formula & space group & case & theory & result \\
\hline
Al1 As1 P2 Sb2 & P3m1 & lattice parameters set to In2AlP2As values & r2SCAN & electronic density of states near the Fermi level (within about 0.2 eV) 0.532 states/eV per atom \\
Ge5HfN8 & Pm & - & PET-OMAD-S (machine-learned potential) & bulk modulus B 149 GPa \\